Calculated properties

Nb<sub>2</sub>Hf<sub>4</sub>KN<sub>9</sub> (P2/m) by r²SCAN -> magnetic moment per atom 0.00 μB per atom
AcSCl (Pnma), (301) face by r2SCAN+rVV10 -> surface energy σ 0.56 J m-2
Sn<sub>4</sub>SbTe<sub>2</sub> (R-3m) by r²SCAN -> volume per atom 33.2 Å3/atom
TlYTeSe (R-3m) by r2SCAN+rVV10 -> magnetic moment per atom 0.00 μB per atom
ZnSr<sub>2</sub>O<sub>3</sub> (Immm) by r²SCAN -> density ρ 5.35 g cm⁻³, formation energy ΔE<sub>cp</sub> relative to the most competing phases 90 meV/atom, crystal binding energy relative to isolated atoms 4.71 eV/atom
NiGaS2Cl (R3m) by r2SCAN+rVV10 -> density ρ 3.91 g cm⁻³, formation energy ΔE<sub>cp</sub> relative to the most competing phases -5 meV/atom, crystal binding energy relative to isolated atoms 3.95 eV/atom
Cs6Sb2Se7 (P21) by HSE06+D3 -> formation enthalpy -1.06 eV/atom
2H-TaLiS<sub>2</sub> by r2SCAN+rVV10 -> formation enthalpy -1.43 eV/atom
Ta<sub>7</sub>RhGd<sub>8</sub>O<sub>32</sub> (C2) by r²SCAN (remark: the magnetic order is undecided) -> magnetic moment per atom 0.54 μB per atom
Zr<sub>10</sub>Sc<sub>9</sub>N<sub>20</sub> (R-3m), (0001) face by r²SCAN -> surface energy σ 0.16 J m-2
B1 YN by r2SCAN+rVV10 -> density ρ 5.87 g cm⁻³, formation energy ΔE<sub>cp</sub> relative to the most competing phases -345 meV/atom, crystal binding energy relative to isolated atoms 6.61 eV/atom; vs experimental value: density 5.89 g/cm³ (X-ray density), cohesive energy 1197 kJ/mol, or 6.203 eV per atom (heats of formation)
RbPb26Se26F (R3m), (01-12) surface by r²SCAN -> surface energy σ 0.20 J m-2
MgCs<sub>2</sub>F<sub>4</sub> (I4/mmm) by r²SCAN -> density ρ 4.72 g cm⁻³, formation energy ΔE<sub>cp</sub> relative to the most competing phases 3 meV/atom, crystal binding energy relative to isolated atoms 4.28 eV/atom
Ir<sub>4</sub>Ti<sub>5</sub> (P-3m1) by r²SCAN -> shear modulus of elasticity 64 GPa, elastic modulus (E) 174 GPa
Y2Mg3N4 (P63/mmc) by the study of doping limits (r2SCAN, against HSE06's band edges) -> Fermi-level limit for hole doping, measured upward from the top of the valence band 0.66 eV, upper limit of the Fermi level under n-type doping, measured down from the CBM -0.36 eV, larger of the n-type and p-type doping limits 0.66 eV
BaRuO3 (Pmn21) by a learned potential, on slabs that it relaxed and DFT didn't -> average surface energy of the equilibrium crystal shape from slabs relaxed with a machine-learned potential rather than DFT 0.86 J m-2, area fraction of the dominant facet family in the Wulff shape (MLIP-relaxed slabs, no DFT relaxation) 48 %, flatness of the Wulff construction from slabs optimized with a machine-learned interatomic potential and not with DFT 1.03, Wulff shape elongation (MLIP-relaxed slabs, no DFT relaxation) 2.18, Wulff shape sphericity (MLIP-relaxed slabs, no DFT relaxation) 0.86
Ga<sub>3</sub>CsTe<sub>4</sub> (Pbam) by HSE -> calculated minimum direct energy gap 1.47 eV
AlZn<sub>2</sub>CsTe<sub>4</sub> (Ima2) by HSE06+D3 -> volume per atom 35.8 Å3/atom
Co<sub>2</sub>Fe<sub>3</sub> (R-3m) by r²SCAN -> calculated energy gap 0.00 eV
Nb<sub>3</sub>InO<sub>8</sub> (Cmcm) by r²SCAN -> density ρ 4.65 g cm⁻³, formation energy ΔE<sub>cp</sub> relative to the most competing phases 42 meV/atom, crystal binding energy relative to isolated atoms 6.33 eV/atom
NiZr<sub>3</sub>Sb<sub>7</sub> (Pnma) by r²SCAN -> bulk modulus B<sub>0</sub> 95 GPa
Ac<sub>5</sub>RaSb<sub>2</sub>Te<sub>4</sub> (P4/mmm) by r2SCAN+rVV10 -> bulk modulus B<sub>0</sub> 51 GPa
KHf20Ta6C24Se4 (P2/m), (001) surface by learned potential, on a structure that it relaxed and DFT didn't -> E<sub>ads</sub>(O) from an ML potential on its own relaxed geometry without DFT relaxation 2.41 eV
Al<sub>3</sub>Sr<sub>4</sub>Ba<sub>2</sub>Sb<sub>3</sub>O<sub>18</sub> (P-3m1) by HSE -> calculated energy gap 4.58 eV